Computed values

Crystal & Case & Theory & Remark & O(film)–Cr(electrode) contacts per unit interface area [per nm²] & Minimum distance between O in the film and Cr in the electrode [Å] & Average contact length d$_{avg}$ from oxygen in the film to chromium in the electrode [Å] & Ti(film)–Cr(electrode) contacts per unit interface area [per nm²] & Minimum distance between Ti in the film and Cr in the electrode [Å] & Average contact length d$_{avg}$ from titanium in the film to chromium in the electrode [Å] \\
\hline
a shorted capacitor of tetragonal (P4mm) PbZr0.5Ti0.5O3 (001) between Cr(001) electrodes & 16 cation planes thick, ending in (Zr,Ti)O2 below and PbO above, ordered alloy, bcc Cr strained to fit the film, abrupt single-domain model, polarized toward the top interface, at the interface that the polarization points away from & r2SCAN+rVV10 & not checked against measurements & 12.6 & 1.88 & 1.88 & 12.6 & 2.97 & 3.01 \\